Computed values

AgAlTe4Zn2 (#82); HSE06+D3; volume: 28 Å³ per atom
cesium thorate (#12); r²SCAN+rVV10; volume: 22 Å³ per atom
BaInO6SrTa (#146); r2SCAN meta-GGA; volume: 14 Å³ per atom
Cd30S11Se21Sn (#8); r2SCAN meta-GGA; volume: 28 Å³ per atom
Al2Se5Zn2 (#4); HSEsol; volume: 23 Å³ per atom
Gd2MgO6Zr (#73); HSE06 hybrid DFT; volume: 14 Å³ per atom
ZnMo3F20 (P-1); r²SCAN+U+rVV10; volume: 13 Å³ per atom
Eu2BeSi3 (P63/mmc); r2SCAN meta-GGA; volume: 20 Å³ per atom